{"compound": "monoclinic hafnia", "system": "Si_Hf-Sn_Hf pair, C1 geometry, q = -2", "method": "RPBE at r2SCAN's lattice", "remark": "the structure may be metastable in r2SCAN", "mean distance from Si to 3 O neighbours (for the defect's Si) [Å]": 1.664}
{"compound": "InGaZnO4", "space_group": "P2/m", "system": "N on O's site next to Si on Ga's site, Ga and Zn ordered in rows, charge 0, C1 symmetry", "method": "r2SCAN", "mean distance from Si to 3 O neighbours (for the defect's Si) [Å]": 1.677, "bond length N-Si (at the defect) [Å]": 1.702, "net spin moment [μB]": 0}